| formula | symmetry | system | theory | ρλ product along [001] [10⁻¹⁶ Ω m²] |
|---|---|---|---|---|
| RuOs | P-3m1 | (2+2) SL | DFT-PBEsol | 4.306 |